Simulation summary

With HSE06 on r²SCAN geometries, we obtain for a Ga atom (with a share of the trapped electrons; neighbours O at 1.86, 1.88 and 1.88 Å; nearest metal In at 2.70 Å; 3.15 Å from the defect) at interstitial H (charge -1; as a hydroxyl; nearest metals In at 2.4 Å, In at 2.5 Å, Zn at 2.6 Å, Zn at 2.8 Å and Ga at 3.1 Å) in reduced-density amorphous InGaZnO4 (ρ = 5.24 g cm⁻³) (remark: such values missed their lab check; a learned potential made the glass; metals trap two of the electrons, and in HSE06 such forms are almost never as stable as charge +1; includes a lasting rearrangement of the glass) a quadrupole coupling C_Q of ⁷¹Ga of 12.7 MHz and a field-gradient asymmetry η of 0.39.